Calculated properties

formula & symmetry & system & theory & remark & result & experiment \\
\hline
CuInSn & Amm2 & - & PET-OMat-S (machine-learned potential) & - & average volume per atom 21.6 Å³/atom & - \\
Ca2TiSnO6 & Pmm2 & - & rigid-ion Morse (force field) & doubtful & average volume per atom 12.2 Å³/atom & - \\
Nb2O5 (niobium pentoxide) & Cmmm & +1% uniaxial strain along [001] & DFT-PBE & doubtful & CBM effective mass 0.38 mₑ & Nb2O5 (α): electron mass = 4 m_e (oxygen-deficient, n-type, Seebeck effect) \\
MgCd2ZnSe4 & Amm2 & -1.2% uniaxial strain along [100] & DFT-PBEsol & - & unit-cell parameter a 4.144 angstrom; length of lattice vector b 8.409 angstrom; c 11.96 angstrom; volumetric mass density 5.023 g/cc; average nearest-neighbor distance 2.519 angstrom; shortest Cd nearest-neighbour distance 2.611 angstrom & - \\
InCrO3 & R3c & +2% biaxial strain in the (10-10) plane & DFT-PBEsol & - & magnetic moment 0.60 Bohr magnetons per atom & - \\
YLuO3 & P3m1 & -3% biaxial strain in the (0001) plane & SCAN & - & orientationally averaged effective hole mass (harmonic average) 0.958 mₑ & - \\
Cu2AsBr & P3m1 & +1.5% uniaxial strain along [11-20] & DFT-PBEsol & - & average volume per atom 19.9 Å³/atom & - \\
MgSn2O3 & P4/nmm & - & rev-vdW-DF2 & - & average volume per atom 17.6 Å³/atom & - \\
Hf5TiN6 & P4/mmm & - & PET-OMAD-S (machine-learned potential) & - & average volume per atom 11.1 Å³/atom & - \\
RhIr2 & P-3m1 & - & DFT-PBE & - & density of states within about 0.2 eV of the Fermi energy 1.041 states/eV per atom; average Fermi velocity 6.033 10⁵ m/s & - \\
PtCoNiPdSi8 & R3m & - & PET-OMat-S (machine-learned potential) & - & isotropic shear modulus μ (Hill approximation) 34.95 GPa; VRH Young's modulus 97.04 GPa; elastic stiffness constant C11 197.8 GPa; elastic stiffness constant C12 115.8 GPa; elastic stiffness constant C13 119.3 GPa; elastic stiffness constant C33 198.2 GPa & - \\
β-MgCl2 & P-3m1 & - & PBE+D3(BJ) & - & min. optical phonon freq. at Γ (imag. as negative) 158.4 cm^-1; relative permittivity εr (electronic contribution, averaged over directions) 2.899; directionally averaged long-wavelength refractive index 1.703; optical birefringence (extraordinary minus ordinary) -0.082 & MgCl2 (R-3m): refractive index = 1.675 (at 589 nm) \\
Na2TaNbO6 & R3 & - & SevenNet-l3i5 (machine-learned potential) & - & isotropic shear modulus μ (Hill approximation) 51.71 GPa; VRH Young's modulus 133.9 GPa; elastic stiffness constant C11 198.2 GPa; elastic stiffness constant C12 71.32 GPa; elastic stiffness constant C13 66.17 GPa; elastic stiffness constant C33 179.4 GPa & - \\
La3Sc2N5 & C2/m & +0.5% biaxial strain in the (001) plane & MACE-MPA-0+D3(BJ) (machine-learned potential) & - & energy relative to the unstrained structure 0.640 meV atom⁻¹; mean in-plane stress σ∥ (positive = tensile) 1.329 GPa & - \\
GdCu2P2 & P4/nmm & - & PBE+U & - & average volume per atom 16.1 Å³/atom & - \\
gamma-copper(I) bromide & - & +3% biaxial strain in the (001) plane, other dimensions held & hybrid DFT (HSE06) & - & computed band gap 1.19 eV & unstrained CuBr (cubic, F-43m): band gap = 2.94 eV (293 K) \\